Simulation summary

According to PBEsol + Landauer transport, Sn at the Σ5 (210)[001] symmetric tilt grain boundary in fcc Rh (substituting for Rh, 6.19 solute atoms per nm²) (remark: the same calculation in r2SCAN missed its lab check on pure metals' clean boundaries; may not be converged) has an added area-specific resistance vs. the undoped boundary of 0.305 fΩ m², a Sharvin-corrected specific resistance of 0.622 fΩ m², an average electron reflection coefficient of 59.3 % and a Landauer–Büttiker conductance per unit area of 0.9536 ×10¹⁵ S/m².
At the PBEsol + Landauer transport level, substitutional Ni on the Al site at the Σ7(321)[1̄11] symmetric tilt grain boundary in CsCl-type NiAl (3.26 solute atoms per nm²) (remark: the same calculation in r2SCAN missed its lab check on pure metals' clean boundaries; may not be converged) shows an added area-specific resistance vs. the undoped boundary of 0.059 fΩ m², a Sharvin-corrected specific resistance of 0.768 fΩ m², an average electron reflection coefficient of 44.6 % and a Landauer–Büttiker conductance per unit area of 0.5812 ×10¹⁵ S/m².
At the PBEsol + Landauer transport level, Sn at the Σ5 (310)[001] symmetric tilt grain boundary in bcc Mo (substituting for Mo, 6.37 solute atoms per nm²) (remark: the same calculation in r2SCAN missed its lab check on pure metals' clean boundaries; the solute changed the boundary's structure; may not be converged) shows an added area-specific resistance vs. the undoped boundary of 0.425 fΩ m², a Sharvin-corrected specific resistance of 1.06 fΩ m², an average electron reflection coefficient of 57.3 % and a Landauer–Büttiker conductance per unit area of 0.5394 ×10¹⁵ S/m².
According to PBEsol + Landauer transport, Cl substituting for Al at the Σ3 (111)[11̄0] symmetric tilt grain boundary in CsCl-type RuAl (3.24 solute atoms per nm²) (remark: the same calculation in r2SCAN missed its lab check on pure metals' clean boundaries; may not be converged; the boundary changed form in its last relaxation) has an added area-specific resistance vs. the undoped boundary of 0.030 fΩ m², a Sharvin-corrected specific resistance of 1.53 fΩ m², an average electron reflection coefficient of 67.9 % and a Landauer–Büttiker conductance per unit area of 0.4450 ×10¹⁵ S/m².
According to LAK + Landauer transport, substitutional Cu on Sc sites at the Σ5 (210)[001] STGB in L1₂ Al₃Sc (2.68 solute atoms per nm²) (remark: the same calculation in r2SCAN missed its lab check on pure metals' clean boundaries; may not be converged) has an added area-specific resistance vs. the undoped boundary of 0.69 fΩ m², a Sharvin-corrected specific resistance of 2.25 fΩ m², an average electron reflection coefficient of 56.4 % and a Landauer–Büttiker conductance per unit area of 0.2504 ×10¹⁵ S/m².
According to LAK + Landauer transport, Cl substituted for Ti at the (011) twin boundary in TiSi₂ (C54 structure) (0.88 solute atoms per nm², with a the shortest axis and c the longest) (remark: the same calculation in r2SCAN missed its lab check on pure metals' clean boundaries; may not be converged) has an added area-specific resistance vs. the undoped boundary of 0.495 fΩ m², a Sharvin-corrected specific resistance of 1.31 fΩ m², an average electron reflection coefficient of 44.6 % and a Landauer–Büttiker conductance per unit area of 0.3410 ×10¹⁵ S/m².
At the LDA + Landauer transport level, Mn at the Σ11 STGB (boundary plane (113), tilt axis [11̄0]) in fcc Ir (substituting for Ir, 2.72 solute atoms per nm²) (remark: the same calculation in r2SCAN missed its lab check on pure metals' clean boundaries; what a magnetic solute adds depends strongly on the functional; may not be converged) shows an added area-specific resistance vs. the undoped boundary of 0.076 fΩ m², a Sharvin-corrected specific resistance of 0.352 fΩ m², an average electron reflection coefficient of 42.0 % and a Landauer–Büttiker conductance per unit area of 1.193 ×10¹⁵ S/m².
According to LAK + Landauer transport, Ta solute at the (101̄3)[12̄10] STGB in hcp Ru (substituting for Ru, 4.5 solute atoms per nm²) (remark: the same calculation in r2SCAN missed its lab check on pure metals' clean boundaries; may not be converged) has an added area-specific resistance vs. the undoped boundary of 0.191 fΩ m², a Sharvin-corrected specific resistance of 0.509 fΩ m², an average electron reflection coefficient of 47.3 % and a Landauer–Büttiker conductance per unit area of 0.9296 ×10¹⁵ S/m².